Pca21 HfO$_2$ with Se replacing 1.56% of the anions, cell and ions relaxed to zero stress, Hf$_{32}$O$_{63}$Se cell, single-domain state, 1 along the long axis, 3 along P measured from the fluorite phase by r²SCAN (remark: not checked against measurements) → elastic stiffness constant C$_{44}$ 91 GPa, elastic stiffness constant C$_{55}$ 89 GPa, elastic stiffness constant C$_{66}$ 130 GPa
Pca21 HfO$_2$ with S replacing 3.12% of the anions, cell and ions relaxed to zero stress, Hf$_{32}$O$_{62}$S$_2$ cell, single-domain state, 1 along the long axis, 3 along P measured from the fluorite phase by PBEsol (remark: not checked against measurements) → elastic stiffness constant C$_{44}$ 80 GPa, elastic stiffness constant C$_{55}$ 91 GPa, elastic stiffness constant C$_{66}$ 130 GPa
lithium-doped Hf$_{0.5}$Zr$_{0.5}$O$_2$ in the polar Pca2_1 phase, Li on 6.25% of cation sites with compensating V_O on 4.69% of O sites, zero external stress, one Hf$_{15}$Zr$_{15}$Li$_2$O$_{61}$ SQS supercell, one domain, index 1 for the long axis and 3 for the polar axis, pointing along P relative to fluorite by PBEsol (remark: not checked against measurements; the polar phase is strongly distorted) → elastic stiffness constant C$_{44}$ 62 GPa, elastic stiffness constant C$_{55}$ 58 GPa, elastic stiffness constant C$_{66}$ 77 GPa
polar orthorhombic (Pca21) HfO2 with Sc on 6.25% of the cation sites and Mo on 3.12% of the cation sites, stress-free, one quasi-random Hf29Sc2MoO64 cell, single domain, axis 1 the long one and 3 along the polarization as counted from fluorite by PBEsol (remark: not checked against measurements) → elastic stiffness constant C$_{44}$ 88 GPa, elastic stiffness constant C$_{55}$ 86 GPa, elastic stiffness constant C$_{66}$ 127 GPa
barium-doped Hf$_{0.25}$Zr$_{0.75}$O$_2$ in the polar Pca2_1 phase, Ba on 3.12% of cation sites with compensating V_O on 1.56% of O sites, zero external stress, one Zr$_{24}$Hf$_7$BaO$_{63}$ SQS supercell, one domain, index 1 for the long axis and 3 for the polar axis, pointing along P relative to fluorite by HSE06 (remark: not checked against measurements) → elastic stiffness constant C$_{44}$ 88 GPa, elastic stiffness constant C$_{55}$ 77 GPa, elastic stiffness constant C$_{66}$ 111 GPa
polar Pca2₁ ZrO$_2$ with cation-site fractions of 6.25% Zn and 6.25% Mo, zero external stress, one Zr$_{28}$Zn$_2$Mo$_2$O$_{64}$ SQS supercell, one domain, index 1 for the long axis and 3 for the polar axis, pointing along P relative to fluorite by HSE06 (remark: not checked against measurements) → elastic stiffness constant C$_{44}$ 74 GPa, elastic stiffness constant C$_{55}$ 51 GPa, elastic stiffness constant C$_{66}$ 83 GPa
polar Pca2₁ Hf$_{0.5}$Zr$_{0.5}$O$_2$ with cation-site fractions of 3.12% Ba and 6.25% Ta, zero external stress, one Zr$_{15}$Hf$_{14}$Ta$_2$BaO$_{64}$ SQS supercell, one domain, index 1 for the long axis and 3 for the polar axis, pointing along P relative to fluorite by r2SCAN+rVV10 (remark: not checked against measurements) → elastic stiffness constant C$_{44}$ 88 GPa, elastic stiffness constant C$_{55}$ 89 GPa, elastic stiffness constant C$_{66}$ 125 GPa
thulium-doped ZrO$_2$ in the polar Pca2_1 phase, Tm on 6.25% of cation sites with compensating V_O on 1.56% of O sites, zero external stress, one Zr$_{30}$Tm$_2$O$_{63}$ SQS supercell, one domain, index 1 for the long axis and 3 for the polar axis, pointing along P relative to fluorite by r2SCAN+rVV10 (remark: not checked against measurements) → elastic stiffness constant C$_{44}$ 82 GPa, elastic stiffness constant C$_{55}$ 78 GPa, elastic stiffness constant C$_{66}$ 112 GPa
ZrO$_2$:(Sc,H) in the polar Pca2₁ phase, 6.25% cation-site Sc and 3.12% anion-site H, zero external stress, one Zr$_{30}$Sc$_2$O$_{62}$H$_2$ SQS supercell, one domain, index 1 for the long axis and 3 for the polar axis, pointing along P relative to fluorite by LDA (remark: not checked against measurements) → elastic stiffness constant C$_{44}$ 82 GPa, elastic stiffness constant C$_{55}$ 90 GPa, elastic stiffness constant C$_{66}$ 123 GPa
polar orthorhombic (Pca21) ZrO2 with Ca on 6.25% of the cation sites and Ta on 12.5% of the cation sites, stress-free, one quasi-random Zr26Ta4Ca2O64 cell, single domain, axis 1 the long one and 3 along the polarization as counted from fluorite by r2SCAN+rVV10 (remark: not checked against measurements) → elastic stiffness constant C$_{44}$ 80 GPa, elastic stiffness constant C$_{55}$ 78 GPa, elastic stiffness constant C$_{66}$ 115 GPa
barium-doped HfO$_2$ in the polar Pca2_1 phase, Ba on 6.25% of cation sites with compensating V_O on 3.12% of O sites, film orientation (001), biaxial strain -2%, alloy model: one Hf$_{30}$Ba$_2$O$_{62}$ SQS, domain state: single, tensor axes: 1 = long axis, 3 = P direction from the fluorite reference by LDA (remark: not checked against measurements) → elastic stiffness constant C$_{44}$ 94 GPa, elastic stiffness constant C$_{55}$ 95 GPa, elastic stiffness constant C$_{66}$ 128 GPa
polar Pca2₁ HfO$_2$ with cation-site fractions of 3.12% Mg and 3.12% Mo, zero external stress, one Hf$_{30}$MgMoO$_{64}$ SQS supercell, one domain, index 1 for the long axis and 3 for the polar axis, pointing along P relative to fluorite by r2SCAN+rVV10 (remark: not checked against measurements) → elastic stiffness constant C$_{44}$ 93 GPa, elastic stiffness constant C$_{55}$ 92 GPa, elastic stiffness constant C$_{66}$ 133 GPa